DFT results

With RPBE on r2SCAN geometries, we obtain for vacancy-mediated migration of iron in Ni2Si (space group Pnma) (Ni sublattice, paired with V_Ni, lattice parameters b < a < c) (remark: the same calculation in r2SCAN missed its lab check) a Q at fixed vacancy concentration of 1.07 eV.
With r2SCAN, we obtain for Rh migration by the vacancy mechanism in ZrSi2 (space group Cmcm) (on Si's site, paired with a vacancy of Si, axes c < a < b) (remark: this method missed its lab check) a Q at fixed vacancy concentration of 1.74 eV.
Calculations on vacancy-mediated migration of potassium in Ni2Al3 (space group P-3m1) (substitutional on the Al site, paired with V_Al) with optB86b-vdW on r2SCAN geometries (remark: the same calculation in r2SCAN missed its lab check; an upper bound) yield a Q at fixed vacancy concentration of -0.06 eV.
Calculations on vacancy-mediated migration of palladium in NbB2 (space group P6/mmm) (substitutional on the Nb site, paired with V_Nb) with RPBE on r2SCAN geometries (remark: the same calculation in r2SCAN missed its lab check; an upper bound) yield a Q at fixed vacancy concentration of 4.70 eV.
With RPBE on r2SCAN geometries, we obtain for vacancy-mediated migration of gallium in Ni3Si (space group Pm-3m) (substitutional on the Ni site, paired with V_Ni) (remark: the same calculation in r2SCAN missed its lab check; an upper bound) a Q at fixed vacancy concentration of 0.68 eV.
With optB86b-vdW on r2SCAN geometries, we obtain for Y migration by the vacancy mechanism in Ti2AlN (space group P63/mmc) (on Al's site, paired with a vacancy of Al) (remark: the same calculation in r2SCAN missed its lab check; an upper bound) a Q at fixed vacancy concentration of 0.38 eV.
With optB86b-vdW on r2SCAN geometries, we obtain for vacancy-mediated migration of manganese in IrSi (space group Pnma) (Ir sublattice, paired with V_Ir, lattice parameters b < a < c) (remark: the same calculation in r2SCAN missed its lab check) a Q at fixed vacancy concentration of 2.57 eV.
Calculations on vacancy-mediated migration of yttrium in RuAl (space group Pm-3m) (substitutional on the Ru site, paired with V_Ru) with optB86b-vdW on r2SCAN geometries (remark: the same calculation in r2SCAN missed its lab check; an upper bound) yield a Q at fixed vacancy concentration of 1.90 eV.
Calculations on vacancy-mediated migration of scandium in Nb2N (space group P-31m) (substitutional on the Nb site, paired with V_Nb) with RPBE on r2SCAN geometries (remark: the same calculation in r2SCAN missed its lab check) yield a Q at fixed vacancy concentration of 3.04 eV.
Calculations on vacancy-mediated migration of magnesium in TaB2 (space group P6/mmm) (substitutional on the Ta site, paired with V_Ta) with optB86b-vdW on r2SCAN geometries (remark: the same calculation in r2SCAN missed its lab check; a structure wasn't relaxed in its final electronic state) yield a Q at fixed vacancy concentration of 6.36 eV.
With r2SCAN, we obtain for vacancy-mediated migration of zinc in V2AlC (space group P6_3/mmc) (substitutional on the Al site, paired with V_Al) (remark: this method missed its lab check) a Q at fixed vacancy concentration of 0.89 eV.
Calculations on vacancy-mediated migration of osmium in NbSi2 (space group P6_222) (substitutional on the Nb site, paired with V_Nb) with PBEsol on r2SCAN geometries (remark: the same calculation in r2SCAN missed its lab check; an upper bound) yield a Q at fixed vacancy concentration of 4.83 eV.